At the DFT-r2SCAN level, an O atom (bonded to 2 In and 1 Ga; 3.87 Å from the defect) at an O vacancy (charge 0; the missing O was bonded to 4 In; nearest metals In at 1.7 Å, In at 1.9 Å, In at 2.3 Å, In at 2.4 Å and Ga at 3.5 Å) in amorphous In-Ga mixed oxide with a molar In-to-Ga ratio of 2:1 (remark: such values missed their lab check; a learned potential made the glass; it may ionize in a larger cell) shows a quadrupole coupling C_Q of ¹⁷O of 5.56 MHz and a field-gradient asymmetry η of 0.46. According to one-shot HSE06 on r2SCAN+rVV10 orbitals and geometries, a substrate-free SnO<sub>2</sub> film (tetragonal rutile, P42/mnm) with (110) orientation and 6 layers of cations (2×1 cell, bare, 2 Al_Sn + 1 V_O per 43 Å² cell, dopants in the second cation layer) (remark: the same calculation in r2SCAN+rVV10 missed its lab check) has a segregation energy from the film's middle (negative if favorable) of 0.123 eV per Al. According to r2SCAN+rVV10 on r2SCAN geometries, one excess Pb atom in hydrogenated a-SiN at 20 at.% H (q = 0, mean over supercells) (remark: not checked against measurements; the glass is a bond-switching model; a saddle is unconfirmed; the guest binds to a flaw of the glass in some cells; a lower path may be missing) has a barrier to migrate 10 Å from its lowest site of 3.43 eV. According to (RPA+rSE)@PBEsol//r2SCAN+rVV10, the reaction H2O(g) → O(surface) + H2(g) on Ge(100)-(2×1), with one H on each dimer atom, after adsorbing 6.3 O per nm² (1.28 nm² cell) (remark: r2SCAN+rVV10 missed its lab check on metals; a rebuilt layer, which a real surface needn't reach) has a mean reaction energy (from zero up to this coverage) of -0.46 eV. At the rev-vdW-DF2 level, the transition state for diffusion of F into the stepped Rh(211) surface (the most weakly bound atom of an adsorbed layer of 5.6 F atoms/nm² (4 per cell), with the others left on the surface, between its most stable site up to 2.15 Å deep and that 2.15 to 4.3 Å deep) (remark: the saddle leads to a state with a displaced host atom) shows a height of F above the clean surface's top atoms of -2.77 Å, a distance from F to the nearest Rh of 2.04 Å, a distance from F to the nearest other F of the layer of 4.55 Å and a Bader charge of F of -0.65 e. According to DFT-r2SCAN, Nb on C's site in Si2CN4 in Aea2 (remark: the spin is unsure) has a local moment on the Nb atom (charge +2, in its PAW sphere) of -0.19 μB, a local moment on the Nb atom (charge 0, in its PAW sphere) of 0.07 μB and a local moment on the Nb atom (charge -2, in its PAW sphere) of 0.05 μB. According to r2SCAN ΔSCF, substitutional La on the Al site next to a H interstitial (La<sub>Al</sub>–H<sub>i</sub>) in sapphire (aluminium oxide) (charge +1, atom: Al with 6 O at 1.84 to 1.98 Å, 2.3 Å from the defect) (remark: such values missed their lab check, which had only other elements) has a core-level Al 2p binding-energy shift (relative to the perfect crystal) of 0.57 eV, an initial-state part of the Al 2p shift (relative to the perfect crystal) of 0.57 eV and a final-state (screening) part of the Al 2p shift (relative to the perfect crystal) of 0.00 eV. According to HSE06 on r2SCAN geometries, a Ga atom (bonded to 5 O at 1.86 to 2.00 Å) in a-InGaZnO<sub>4</sub> cooled at a rate of 3 × 10¹² K/s (pristine, quenched model 6) (remark: such values missed their lab check; a learned potential made the glass) has a quadrupole coupling C_Q of ⁷¹Ga of -7.0 MHz. According to HSE06 at r2SCAN's lattice, substitutional Na on the Ga site (Na<sub>Ga</sub>) in β-gallia (Cs-symmetric center with net charge -2 at a 6-coordinated gallium position) has a bond length Na-O (the shortest at the defect, 80-site cell, one k-point) of 2.114 Å. According to DFT-r2SCAN, an O atom (bonded to 2 Ga and 1 Zn; 3.32 Å from the defect) at an O vacancy (charge 0; the missing O was bonded to 2 Ga and 1 Zn; nearest metals Zn at 1.3 Å, Ga at 1.6 Å, Ga at 2.8 Å, Ga at 3.2 Å and Ga at 3.5 Å) in amorphous Ga-Zn oxide (Ga:Zn = 2:1) (remark: such values missed their lab check; a learned potential made the glass; includes a lasting rearrangement of the glass) has a quadrupole coupling C_Q of ¹⁷O of 3.25 MHz and a field-gradient asymmetry η of 0.40. At the r2SCAN+rVV10 level, the reaction ZrI* + 3 F* → Zr vacancy + ZrF3I(g) at a top Zr atom (originally bonded to 6 F) on amorphous ZrF<sub>4</sub> (a-ZrF<sub>4</sub>) (periodic surface cell, 1.39 nm² in area) (remark: not checked against measurements; one site of one small amorphous model) shows a desorption energy of the etch product of 2.91 eV. According to rev-vdW-DF2, the reaction Pt(CH3)3Cp(g) + 8 (CH3)2NNH2(g) → Pt(s) + 8 CH3NCH2(g) + 8 HCN(g) + 15 H2(g) (remark: this method missed its lab check, putting depositions too far uphill) has an electronic reaction energy of 14.06 eV, a reaction free energy with each gas at 1 bar (200 °C) of -4.92 eV, a reaction free energy with each gas at 1 bar (300 °C) of -8.01 eV and a reaction free energy with each gas at 1 bar (400 °C) of -11.15 eV.